Computed values

At the transition-state theory on rev-vdW-DF2//r²SCAN+rVV10 level, the reaction MoO2Cl2 → MoO2Cl* + Cl* at a full inhibitor layer of acetylacetone (enol) (bound by Hacac + OH* → C5H7O2* + H2O; 3.3 per nm²), less one molecule per cell, on amorphous HfO₂ surface bearing 6.7 OH groups per nm² (1.19 nm² supercell, gas pressure 10 Pa) (remark: not checked against measurements; from a constrained structure, not a true saddle; one patch of a glass that a learned potential made; the inhibitors move aside, over an unknown barrier; the top may be a constrained point on the way into the layer; the top of the way in, as none of the reaction's own was located; with estimated vibrations) shows a log k (base 10, k in s⁻¹) for the surface reaction from the adsorbed state at 400 °C of 5.7. At the r²SCAN+rVV10 level, the reaction MoH2(C5H5)* + H2 → MoH3* + CpH on amorphous WO3 with 4.1 OH per nm² (a model of tungsten's native oxide), carrying the product of O-H* + MoCp2H2 → O-MoH2(C5H5)* + CpH (1.46 nm² supercell) (remark: one patch of a glass that a learned potential made) shows a d(Mo–H) of the new bond in the product of 1.67 Å. According to r²SCAN+rVV10, the reaction [C6H5N]H* + MoO2(acac)2 → [C6H5N]MoO2(acac)* + Hacac (MoO2(acac)2 = bis(acetylacetonato)dioxomolybdenum) at a full inhibitor layer of aniline (bound by aniline + OH* → C6H6N* + H2O; 4.5 per nm²), less one molecule per cell, on amorphous Al2O3 with 7.2 OH per nm² (1.11 nm² cell) (remark: not checked against measurements; one patch of a glass that a learned potential made; the slab has a lower form) has an apparent barrier (transition state vs. separated reactants) of 0.73 eV, an energy of the adsorbed products relative to the separated reactants of -0.52 eV and a ΔE, separated reactants → separated products of 0.01 eV. According to transition-state theory on HSE06-D3(BJ)//r²SCAN+rVV10, the reaction Si-H* + Ru(dmpd)2 → Si-Ru(dmpd)* + Hdmpd (with further changes of bonds; Ru(dmpd)2 = bis(2,4-dimethylpentadienyl)ruthenium) on Si(100)-(2×1) with H-Si-Si-H surface dimers (one H per dimer atom) (1.18 nm² supercell, gas pressure 10 Pa) (remark: r2SCAN+rVV10 missed its lab check on sticking probabilities; a lower path may exist; crowded by its periodic images; other bonds change too; the saddle may be that of another motion) has a log₁₀ of the net reaction rate per surface site (s⁻¹) at 150 °C, side reactions ignored of -9.1, a log₁₀ of the net reaction rate per surface site (s⁻¹) at 250 °C, side reactions ignored of -7.4, a log₁₀ of the net reaction rate per surface site (s⁻¹) at 350 °C, side reactions ignored of -6.3 and a log₁₀ of the net reaction rate per surface site (s⁻¹) at 450 °C, side reactions ignored of -5.4. According to transition-state theory on r²SCAN+rVV10, bis(ethylcyclopentadienyl)ruthenium adsorbed on a full inhibitor layer of butanethiol (bound by BuSH → C4H9S* + H*; 2.5 per nm²) on clean (100) surface of TiC (1.21 nm² supercell, gas pressure 10 Pa) (remark: not checked against measurements; with estimated vibrations) has a log10 of the equilibrium fractional coverage of the molecular (non-dissociated) precursor state at 250 °C, ignoring its reactions of -5.3. According to transition-state theory on r²SCAN+rVV10, Mo(CO)6 adsorbed on a full inhibitor layer of butyltrihydroxysilane (bound by Si(nBu)(OH)3 → SiC4H11O3* + ½ H2; 5.6 per nm²), less one molecule per cell, on clean (100) surface of TiN (1.78 nm² supercell) (remark: not checked against measurements; its electronic state is in doubt; with estimated vibrations) has an activation energy for molecular desorption from the Arrhenius equation at 250 °C of 0.51 eV, a log10(A_des / s⁻¹) for molecular desorption at 250 °C of 16.4, a base-10 logarithm of the rate constant for desorption of the intact molecule in s⁻¹ at 150 °C of 10.3, a base-10 logarithm of the rate constant for desorption of the intact molecule in s⁻¹ at 250 °C of 11.5 and a base-10 logarithm of the rate constant for desorption of the intact molecule in s⁻¹ at 350 °C of 12.2. According to transition-state theory on r²SCAN+rVV10, MoCl5 adsorbed on a full inhibitor layer of butanethiol (bound by BuSH → C4H9S* + ½ H2; 6.1 per nm²), less one molecule per cell, on bare W(110) (1.48 nm² cell, gas at 10 Pa) (remark: not checked against measurements; it binds more strongly between the inhibitors; the adsorbed precursor is ionized, so this holds only at about one per cell; the reference layer relaxed to a lower form; with estimated vibrations) has a log10 of the equilibrium fractional coverage of the molecular (non-dissociated) precursor state at 400 °C, ignoring its reactions of 0.0. At the r²SCAN+rVV10 level, (cyclopentadienyl)tris(dimethylamido)hafnium adsorbed on a full inhibitor layer of 1-octanethiol (bound by OctSH → C8H17S* + ½ H2; 5.7 per nm²) on bare Ru(0001) (1.57 nm² cell) (remark: not checked against measurements) shows an E_ads of the molecule (negative = bound) of -0.52 eV. At the r²SCAN+rVV10 level, the reaction [O]* + Mo(CO)6 → [O]Mo(CO)5* + CO at a full inhibitor layer of acetic acid (bound by AcOH → C2H3O* + O* + ½ H2; 3.9 per nm²) on clean (110) surface of molybdenum (1.54 nm² supercell) (remark: not checked against measurements; the top may be a constrained point on the way into the layer) shows an apparent barrier (transition state vs. separated reactants) of 0.43 eV. At the transition-state theory on optB88-vdW//r²SCAN+rVV10 level, H2 adsorbed on a full inhibitor layer of 1,3-dimethylimidazol-2-ylidene (bound by IMe → C5H7N2* + ½ H2; 3.4 per nm²) on clean (111) surface of copper (1.48 nm² supercell) (remark: r2SCAN+rVV10 missed its lab check on layers' densities and losses) shows a base-10 logarithm of the rate constant for desorption of the intact molecule in s⁻¹ at 150 °C of 12.3, a base-10 logarithm of the rate constant for desorption of the intact molecule in s⁻¹ at 250 °C of 12.3, a base-10 logarithm of the rate constant for desorption of the intact molecule in s⁻¹ at 350 °C of 12.3 and a base-10 logarithm of the rate constant for desorption of the intact molecule in s⁻¹ at 450 °C of 12.2. According to transition-state theory on HSE06-D3(BJ)//r²SCAN+rVV10, the reaction O-H* + Ru(EtCp)2 → O-Ru(EtCp)* + EtCpH (Ru(EtCp)2 = bis(ethylcyclopentadienyl)ruthenium) at a full inhibitor layer of (dimethylamino)dimethyl(3,3,3-trifluoropropyl)silane (bound by SiMe2(C2H4CF3)(NMe2) + H* → SiC5H10F3* + C2H7N; 2.1 per nm²), less one molecule per cell, on amorphous SiO₂ surface bearing 4.1 OH groups per nm² (1.45 nm² supercell, gas pressure 10 Pa) (remark: not checked against measurements; from a constrained structure, not a true saddle; one patch of a glass that a learned potential made; the slab has a lower form; with estimated vibrations) has an activation energy of the reaction from the adsorbed state, from the local Arrhenius slope at 250 °C of 2.80 eV, a log k (base 10, k in s⁻¹) for the surface reaction from the adsorbed state at 250 °C of -15.9, a lg(k_rev/s⁻¹), T = 250 °C of 2.9 and a log10 of the reaction probability per surface collision at 250 °C of -23.7. At the transition-state theory on optB88-vdW//r²SCAN+rVV10 level, tetrakis(dimethylamido)hafnium adsorbed on (0001)-oriented hexagonal La₂O₃ with a hydroxyl-terminated surface carrying 10.0 OH sites per nm² (1.20 nm² supercell) (remark: not checked against measurements; includes a rearrangement of the surface; the slab has a lower form; the surface has many forms, and lower ones may exist) shows an activation energy for molecular desorption from the Arrhenius equation at 250 °C of 1.73 eV, a base-10 logarithm of the rate constant for desorption of the intact molecule in s⁻¹ at 150 °C of 4.2, a base-10 logarithm of the rate constant for desorption of the intact molecule in s⁻¹ at 250 °C of 8.1, a base-10 logarithm of the rate constant for desorption of the intact molecule in s⁻¹ at 350 °C of 10.8 and a base-10 logarithm of the rate constant for desorption of the intact molecule in s⁻¹ at 450 °C of 12.7. At the transition-state theory on ωB97M-V//r²SCAN+rVV10 level, tricarbonyl(trimethylenemethane)ruthenium adsorbed on a full inhibitor layer of phenol (bound by phenol → C6H5O* + H*; 1.7 per nm²) on amorphous Si3N4 with 4.3 NH2 and 4.3 NH per nm² (1.16 nm² cell) (remark: not checked against measurements; one patch of a glass that a learned potential made; the slab has a lower form; with estimated vibrations) shows an activation energy for molecular desorption from the Arrhenius equation at 250 °C of 0.73 eV, a base-10 logarithm of the rate constant for desorption of the intact molecule in s⁻¹ at 150 °C of 8.8, a base-10 logarithm of the rate constant for desorption of the intact molecule in s⁻¹ at 250 °C of 10.5 and a base-10 logarithm of the rate constant for desorption of the intact molecule in s⁻¹ at 350 °C of 11.6. According to r²SCAN+rVV10, the reaction Ru(tmm)(CO)3 → C7H5O3Ru* + H* (by C-H scission; Ru(tmm)(CO)3 = tricarbonyl(trimethylenemethane)ruthenium) at a full inhibitor layer of butanethiol (bound by BuSH + OH* → C4H9S* + H2O; 5.7 per nm²) on wurtzite CoO(0001) with 5.7 bridging OH per nm² (a model of cobalt's native oxide) (1.40 nm² cell) (remark: not checked against measurements; a structure isn't fully relaxed; from a constrained structure, not a true saddle) has an apparent barrier (transition state vs. separated reactants) of 6.10 eV, an activation barrier from the adsorbed state of 6.48 eV and a change in transition-state energy due to the inhibitor (inhibited − uninhibited, most favorable site on each) of 5.87 eV. At the r²SCAN+rVV10 level, H2 adsorbed on a full inhibitor layer of acetic acid (bound by AcOH + OH* → C2H3O2* + H2O; 3.8 per nm²) on disordered RuO₂/Ru(0001) with 3.8 OH nm⁻², a stand-in for ruthenium's native oxide (1.57 nm² supercell) (remark: this method missed its lab check on layers' densities and losses; one patch of a glass that a learned potential made) shows an E_ads of the molecule (negative = bound) of -0.20 eV. According to transition-state theory on rev-vdW-DF2//r²SCAN+rVV10, the reaction C6H9* + H2O → hexyne + OH* at a full inhibitor layer of 3-hexyne (bound by hexyne → C6H9* + ½ H2; 3.0 per nm²) on bare Pt(111) (1.67 nm² cell, gas at 10 Pa) (remark: r2SCAN+rVV10 missed its lab check on layers' densities and losses; the loss may only thin the layer) has a log₁₀ of the net reaction rate per surface site (s⁻¹) at 150 °C, side reactions ignored of -17.6, a log₁₀ of the net reaction rate per surface site (s⁻¹) at 250 °C, side reactions ignored of -13.3, a log₁₀ of the net reaction rate per surface site (s⁻¹) at 350 °C, side reactions ignored of -11.0 and a log₁₀ of the net reaction rate per surface site (s⁻¹) at 450 °C, side reactions ignored of -9.3. At the transition-state theory on HSE06-D3(BJ)//r²SCAN+rVV10 level, the reaction O-H* + Ru(EtCp)(NC4H4) → O-Ru(NC4H4)* + EtCpH (Ru(EtCp)(NC4H4) = (ethylcyclopentadienyl)(pyrrolyl)ruthenium) on amorphous Ta₂O₅ surface bearing 4.7 OH groups per nm² (1.27 nm² supercell, gas pressure 10 Pa) (remark: r2SCAN+rVV10 missed its lab check on sticking probabilities; one patch of a glass that a learned potential made; the slab has a lower form) shows a log₁₀ of the net reaction rate per surface site (s⁻¹) at 150 °C, side reactions ignored of -20.3, a log₁₀ of the net reaction rate per surface site (s⁻¹) at 250 °C, side reactions ignored of -13.0, a log₁₀ of the net reaction rate per surface site (s⁻¹) at 350 °C, side reactions ignored of -8.1 and a log₁₀ of the net reaction rate per surface site (s⁻¹) at 450 °C, side reactions ignored of -5.1. According to r²SCAN+rVV10, H2O adsorbed on a full inhibitor layer of bis(dimethylamino)dimethylsilane (bound by SiMe2(NMe2)2 → SiC4H12N* + C2H6N*; 1.3 per nm²) on bare C54 TiSi₂(001) surface (1.57 nm² supercell) (remark: this method missed its lab check on layers' densities and losses; the slab has a lower form) has an E_ads of the molecule (negative = bound) of -0.79 eV. According to transition-state theory on rev-vdW-DF2//r²SCAN+rVV10, the reaction MoO2Cl2 → MoOCl* + O* + Cl* (in which further bonds part too) on bare WC(0001), ending in W (0.88 nm² cell, gas at 10 Pa) (remark: this method missed its lab check on sticking probabilities; a bond of the adsorbed molecule is much longer than in the gas; a lower path may exist; a lower, reacted state exists; a structure isn't fully relaxed; other bonds change too; with estimated vibrations) has a log k (base 10, k in s⁻¹) for the surface reaction from the adsorbed state at 250 °C of 2.7.